Calculated properties

DFT (PBE) gives MoSnSrO₆ (P312, no. 149) (remark: doubtful: it includes the strain energy of another functional's geometry) a formation energy of -2.14 eV atom⁻¹.
r2SCAN meta-GGA gives Nb₂Ti₃C₂N₃ (Imm2, no. 44) a formation energy of -1.37 eV atom⁻¹.
DFT (PBEsol) gives ScHfB₄ (Immm, no. 71) a formation energy of -1.01 eV atom⁻¹.
revPBE+D3(BJ) gives GaInPAs (R3m, no. 160) (remark: doubtful: it includes the strain energy of another functional's geometry) a formation energy of -0.21 eV atom⁻¹.
SevenNet-0+D3(BJ) (machine-learned potential) predicts that TiSiN₂O (Cm, no. 8) has a formation energy of -1.77 eV atom⁻¹.
r2SCAN meta-GGA gives delafossite CuInO2 (R-3m) a formation energy of -1.33 eV atom⁻¹.
DFT-LDA predicts that In2Ga2AlSb5 (C2221) (remark: doubtful: it includes the strain energy of another functional's geometry) has a formation energy of -0.12 eV atom⁻¹.
MACE-MPA-0 (machine-learned potential) gives inverse perovskite PbBa₃O (Pm-3m, no. 221) a formation energy of -1.40 eV atom⁻¹.